DFT results

* NbN (space group P-6m2), Au on N's site: r2SCAN meta-GGA Au Bader charge -1.00 e, μ(Au) 0.13 Bohr magnetons, defect relaxation volume 18.9 Å3, nearest Au–Nb separation 2.43 Å, nearest Au–N separation 2.95 Å
* clean CoSi₂(111) with the surface stacking sequence Si/Co/Si, surface Co atom (bonded to 7 Si, and to Nb of the adsorbate; 0.6 Å below the adsorbate-free surface's top heavy atom; one of 3 alike) beside reacted NbCl5 (split into Cl3Nb (on Co and Si) and 2 × Cl (on Si)), coverage 0.91 per nm²: r2SCAN+rVV10 (remark: other products may be lower) shortest Co–Si bond length 2.28 Å, Co-Si bond length (max) 2.36 Å, length of the Co-Nb bond to the adsorbed species 2.66 Å